Calculations on TlNbWO₆ (Imma, No. 74) with r²SCAN yield a magnetic moment of 0.0 μB/atom.